S6 Ta1 Zr2 [C2/m, monoclinic], atomically thin sheet, 2L by HSE06+D3(BJ) → density of electronic states g(E) within roughly 0.2 eV on either side of the Fermi level 0.254 states/eV per atom
Sc3 Si1 Sn4 [P-6, hexagonal] by OFR2 (remark: doubtful: it includes the strain energy of another functional's geometry) → ΔHf -0.4 eV per atom
Ni2 S6 Ta9 [P-62m, hexagonal], substitutional Se impurity at the S site (4-fold site), x_Se = 5.56% by r2SCAN → density of electronic states g(E) within roughly 0.4 eV on either side of the Fermi level 0.418 states/eV per atom
SrZnSi [P63/mmc], Ga substituting for Si, 1 in 8 by HSE06 → density of electronic states g(E) within roughly 0.4 eV on either side of the Fermi level 0.190 states/eV per atom
Cd1 Mg3 S4 [P-43m, cubic] by PBEsol0 → atomic volume 23 Å³/atom
Nb1 Ti1 [P4/mmm, tetragonal] by SOGGA → density of electronic states g(E) within roughly 0.2 eV on either side of the Fermi level 1.555 states/eV per atom, avg. Fermi velocity vF 4.126 10⁵ m/s
Sn6SSe5 [C2/m], (010) surface, 12.6 Å film by HISS → conduction band minimum below the vacuum level 3.7 eV
Ag6 Sn5 [C2/m, monoclinic] by LDA → density of electronic states g(E) within roughly 0.4 eV on either side of the Fermi level 0.357 states/eV per atom